formula  space group  system  method  result
CrB-type NbB  -  -1% strain applied along the [100] axis  PBEsol  density of states within about 0.2 eV of the Fermi level 0.238 states/eV per atom; mean Fermi velocity 6.049 10⁵ m/s; energy relative to the unstrained cell 1.524 meV/atom; uniaxial stress, positive in tension -4.417 GPa
rock-salt HfN  -  -  GW (G0W0@PBE)  density of states within about 0.2 eV of the Fermi level 0.291 states/eV per atom; mean Fermi velocity 11.54 10⁵ m/s
TiBi  P2$_1$3, No. 198  -  HSE06  density of states within about 0.2 eV of the Fermi level 0.431 states/eV per atom; shear modulus (Hill average) 40.47 GPa; Young's modulus (Hill average) 107.1 GPa; elastic constant C11 177.9 GPa; elastic constant C12 61.91 GPa; elastic constant C44 31.70 GPa
NiAgCuAl  Pmmm, No. 47  -  PBEsol  density of states within about 0.2 eV of the Fermi level 0.431 states/eV per atom; mean Fermi velocity 5.857 10⁵ m/s
MnPtRh$_2$  P4/mmm, No. 123  2.5 GPa  optB88-vdW  density of states within about 0.2 eV of the Fermi level 1.305 states/eV per atom; mean Fermi velocity 3.138 10⁵ m/s; spin polarisation near the Fermi level 52.92 %; largest spin moment on one atom 3.146 μB
AgCu$_2$Al$_5$  Cm, No. 8  -  r²SCAN+SOC  density of states within about 0.2 eV of the Fermi level 0.279 states/eV per atom
YUBi$_2$  P4/mmm, No. 123  -  PBEsol  density of states within about 0.2 eV of the Fermi level 2.191 states/eV per atom; mean Fermi velocity 0.932 10⁵ m/s; spin polarisation near the Fermi level 89.26 %; shear modulus (Hill average) 18.08 GPa; Young's modulus (Hill average) 49.58 GPa; elastic constant C11 92.43 GPa
NbWTe₄  -  2D form, uniaxially strained in-plane by +0.5%, normal to a shortest lattice vector  WC  density of states within about 0.2 eV of the Fermi level 0.690 states/eV per atom